Computed values

r2SCAN+D3(BJ) run on NbS6Se4Sn4 (P3m1, trigonal), tellurium at the selenium position (site 3 of 4), substituted fraction x = 1/12 (remark: doubtful: the cells may differ in a second way, such as a distortion that only some of them made, so their differences needn't come from the stated change) finished: substitution energy = 0.80 eV
HSE06 hybrid DFT run on Ge2Pd2Y (100) surface (I4/mmm, tetragonal), film 6.3 angstroms in thickness finished: calculated band gap = 0.00 eV
HSE06 hybrid DFT run on AgLaSe3Sr (100) surface (P21/m, monoclinic), film 15.3 angstroms in thickness finished: calculated smallest direct gap = 2.149 eV
r2SCAN+D3(BJ)-ATM run on MgZnTe2 (Pna21), (010) surface, 8.9 Å film finished: ionization potential = 5.89 eV
DFT (PBEsol) run on Br3K (10-10) surface (R-3m, rhombohedral), film 10.7 angstroms in thickness finished: ionization potential = 5.93 eV
DFT (PBEsol) run on GaInZn, slab model of the (001) surface, thickness ≈ 12 Å, indices referred to the ordered cell, Pb substituted for the outermost Ga finished: mean distance to the nearest neighbour = 2.685 Å, height between the outermost atoms = 11.61 Å, distance from a replaced site to the nearest atom of the rest of the film = 2.842 Å
revTPSS run on CSc3Si (Pm-3m, cubic) finished: density of states within about 0.4 eV of the Fermi level = 0.427 states/eV per atom
r2SCAN+rVV10 run on SSc4 (R-3m, rhombohedral) finished: density of states within about 0.2 eV of the Fermi level = 1.221 states/eV per atom
HISS run on Ba6IrPt (R-3, rhombohedral) finished: calculated band gap = 0.00 eV
DFT (PBEsol) run on IrRu5 (P-62m, hexagonal) finished: lowest optical phonon at the zone centre (negative if imaginary) = 165.0 cm⁻¹
BEEF-vdW run on CHf3Si (110) surface (Cmcm, orthorhombic), film 13.0 angstroms in thickness (remark: doubtful: it includes the strain energy of another functional's geometry) finished: surface energy = 2.55 J/m²
HISS run on BaFeO6Te (11-20) surface (P312, trigonal), film 5.1 angstroms in thickness finished: net magnetic moment = 0.44 μB per atom
r2SCAN meta-GGA run on AlHfZr (P63/mmc, hexagonal) finished: density = 8.151 g/cm³, mean distance to the nearest neighbour = 2.856 Å, lattice constant a = 4.857 Å, lattice constant c = 5.918 Å, mean distance from Zr to its 11 nearest neighbours = 3.132 Å, mean distance from Hf to its 11 nearest neighbours = 3.032 Å
DFT (PBEsol) run on AlCo2Mn (P4/mmm, tetragonal), cadmium at the aluminum position, substituted fraction x = 1/8 finished: substitution energy = 2.85 eV
r2SCAN+D3(BJ) run on CsK4CuO2Se (P4/mmm), N substituting for O, 1 in 8 finished: net spin moment of the cell = 1 μB, largest spin moment on one atom = 0.471 μB
HSE06 hybrid DFT run on Ag3PTe4 (Pmn21), (100) surface, 8.6 Å film finished: ionization potential = 4.86 eV